ordered Cs$_{0.5}$Rb$_{0.5}$O (space group Pmmn, no. 59), 1 + 1 superlattice by DFT (PBEsol) → mean distance from Cs to its 6 nearest neighbours 2.951 Å